Simulation summary

Cs2NaSbO4 (I-4, tetragonal) (at 0.5 GPa) was studied in HSE06, where its change in volume equals -1.756 %.
Within PBEsol, europium nickel germanide (EuNiGe3) (I4mm, tetragonal) (remark: doubtful: the average over energy may be far from the value at the Fermi level itself, and can even change the other way) is found to have a density of states within about 0.2 eV of the Fermi level of 0.664 states/eV per atom and a spin polarisation near the Fermi level of 50.43 %.
Within PBEsol, ordered YP0.2As0.8 (Immm, orthorhombic) is found to have a volume of 23.4 Å³ per atom.
Within PET-OMat-S (machine-learned potential), ordered BaSn0.75Ge2.25 (Cm, monoclinic) (-1.6% uniaxial strain along [001]) is found to have a volume of 27.0 Å³ per atom.